{"formula": "LiGaH4 (lithium gallium hydride)", "sg": "I-42m", "xc": "r2SCAN+rVV10", "formation energy from the elements [eV/atom]": -0.13}
{"formula": "Pb4AlSb3O13", "sg": "R3m", "xc": "r2SCAN, averaged at 300 K", "avg. mh* [m_0]": 2.70}
{"formula": "Ca2AcAsO6", "sg": "R3", "xc": "GGA-PBEsol", "magnetic moment per atom [Bohr magnetons per atom]": 0.00}
{"formula": "cubic CaTiO3", "xc": "HSE06 hybrid DFT", "calculated Eg (direct) [eV]": 3.93, "crystallographic density Dx [g/cm3]": 3.98, "ΔE vs. competing phases [meV per atom]": 58, "observed": "CaTiO3 (Pnma): density 4 g/cm³; CaTiO3 (orthorhombic perovskite, Pnma): smallest direct gap 3.5 eV (Gamma-Gamma, approximate)"}
{"formula": "Hg2PCl2", "sg": "C2/m", "xc": "r2SCAN+rVV10", "mean refractive index change per unit pressure [10⁻³ per GPa]": 3.59, "largest stress-optical coefficient [per TPa]": 55.5, "maximum acousto-optic figure of merit M2 for longitudinal waves [10⁻¹⁵ s³/kg]": 11.35, "highest value of the Brillouin figure n⁷p²/(ρv) [10⁻⁹ m² s/kg]": 144.6}
{"formula": "rhombohedral NaAsF6", "sg": "R-3", "case": "gap: HSE06, wavelength: 589, thickness: 500", "xc": "an independent-particle absorption spectrum (r2SCAN, shifted to HSE06's gap)", "calculated optical absorption edge minus bandgap [eV]": 0.48, "difference in optical absorption threshold between polarizations [eV]": 0.01}
{"formula": "CsAuO2 (cesium gold oxide)", "sg": "Cmcm", "xc": "HSE06 hybrid DFT", "calculated Eg (direct) [eV]": 3.75, "crystallographic density Dx [g/cm3]": 6.03, "ΔE vs. competing phases [meV per atom]": -105}
{"formula": "VCuBe4 intermetallic", "sg": "F-43m", "xc": "r2SCAN meta-GGA", "crystallographic density Dx [g/cm3]": 4.31, "ΔE vs. competing phases [meV per atom]": 158, "cohesive energy [eV/atom]": 4.00, "density of states at the Fermi energy [per eV per atom]": 0.32}
{"formula": "Na2Pd(CN)4", "sg": "I-4", "xc": "HSE06 hybrid DFT", "electronic part of the relative permittivity (εel)": 2.26, "lowest optical phonon frequency at Γ [cm-1]": 72, "maximum phonon frequency ω_max at Γ (with NAC) [cm-1]": 2270}
{"formula": "LiSi6S", "sg": "R-3m", "xc": "r2SCAN meta-GGA", "calculated Eg (direct) [eV]": 1.66}
{"formula": "ReAlSi (rhenium aluminum silicide)", "sg": "Ibam", "xc": "r2SCAN+rVV10", "mean atomic volume [Å^3/atom]": 13.4}
{"formula": "Sc2PtAu intermetallic", "sg": "P4/mmm", "xc": "r2SCAN, for the best-conducting or the mean polarisation", "remark": "above a zero of ε1 at 2.45 eV that is too damped to count", "lowest plasmon energy (best-conducting or mean polarization) [eV]": 11.91}
{"formula": "SrNiSi (strontium nickel silicide)", "sg": "P4/nmm", "xc": "r2SCAN meta-GGA", "electrical resistivity of a square nanowire 8 nm wide at 300 K (r2SCAN) [micro-ohm cm]": 36.6}
{"formula": "Ho2YSbO3", "sg": "C2/m", "case": "temperature: 300", "xc": "Boltzmann equation in PET-OMat, on a structure that the potential relaxed and DFT didn't", "relative coherence contribution to the lattice thermal conductivity at 300 K (BTE, machine-learned potential) [%]": 17, "τ_4ph⁻¹/τ_tot⁻¹ for heat-carrying phonons at T = 300 K (machine-learned potential, Boltzmann equation) [%]": 19, "phonon mean free path at 50% cumulative lattice thermal conductivity at 300 K (BTE, machine-learning potential) [nm]": 18.2, "phonon thermal conductivity along a at 300 K from the BTE with MLIP force constants [W m-1 K-1]": 1.56, "b-axis lattice thermal conductivity at 300 K (machine-learned interatomic potential, phonon BTE) [W m-1 K-1]": 1.99, "lattice contribution to the c-axis thermal conductivity at 300 K from Boltzmann transport theory with a machine learning potential (MLP) [W m-1 K-1]": 1.26}
{"formula": "Hg4BClF3", "sg": "P1", "xc": "r2SCAN+rVV10", "formation energy from the elements [eV/atom]": -1.46}
{"formula": "LiBaScF6 (lithium barium scandium fluoride)", "sg": "F-43m", "xc": "r2SCAN meta-GGA", "low-frequency dielectric constant": 9.7}
{"formula": "SrSb2Te", "sg": "P4/mmm", "case": "wavelength: 532, thickness: 10", "xc": "GGA-PBEsol", "lowest plasma energy ħω_p over all polarisations [eV]": 6.61, "532 nm reflectivity [%]": 75, "LSPR quality factor −ε′/ε″ (λ = 532 nm)": 1.38, "lightness L*": 90, "a*": 0.00, "color coordinate b*": 7}
{"formula": "perovskite KNiF3", "sg": "Pm-3m", "xc": "r2SCAN+U, at 300 K with vibrations", "r2SCAN+U volume at 300 K including vibrational effects [Å^3/atom]": 13.18}
{"formula": "Ti2Cu", "sg": "I4/mcm", "xc": "r2SCAN+rVV10", "crystallographic density Dx [g/cm3]": 5.74, "ΔE vs. competing phases [meV per atom]": 105, "cohesive energy [eV/atom]": 4.66, "density of states at the Fermi energy [per eV per atom]": 0.94}
{"formula": "Cs2Sn2S3 (cesium tin sulfide)", "sg": "I2_13", "xc": "r2SCAN+rVV10", "conduction-band density of states effective mass [m_0]": 1.85, "electron effective mass in the lightest direction [m_0]": 0.67, "electron effective mass in the heaviest direction [m_0]": 0.67, "interband spacing to the next-higher band at the electron band edge [eV]": 0.07, "hole density-of-states effective mass [m_0]": 0.44, "smallest principal effective mass of holes [m_0]": 0.48}
{"formula": "LuBO3", "sg": "P6_3/mmc", "xc": "r2SCAN meta-GGA", "crystallographic density Dx [g/cm3]": 5.49, "cohesive energy [eV/atom]": 6.98, "observed": "LuBO3 (phase not stated): density 6.9 g/cm³"}
{"formula": "Ru2VGa", "sg": "Cmcm", "xc": "r2SCAN meta-GGA", "formation energy from the elements [eV/atom]": -0.53}
{"formula": "SrSnB2O6", "sg": "R-3", "case": "temperature: 300", "xc": "Boltzmann equation in PET-MAD, on a structure that the potential relaxed and DFT didn't", "relative coherence contribution to the lattice thermal conductivity at 300 K (BTE, machine-learned potential) [%]": 5, "τ_4ph⁻¹/τ_tot⁻¹ for heat-carrying phonons at T = 300 K (machine-learned potential, Boltzmann equation) [%]": 9, "phonon mean free path at 50% cumulative lattice thermal conductivity at 300 K (BTE, machine-learning potential) [nm]": 33.6}
{"formula": "Pb4SeBr6", "sg": "Cm", "xc": "r2SCAN meta-GGA", "mean refractive index change per unit pressure [10⁻³ per GPa]": 69.64, "largest stress-optical coefficient [per TPa]": 168.32, "maximum acousto-optic figure of merit M2 for longitudinal waves [10⁻¹⁵ s³/kg]": 487.54, "highest value of the Brillouin figure n⁷p²/(ρv) [10⁻⁹ m² s/kg]": 1617.5}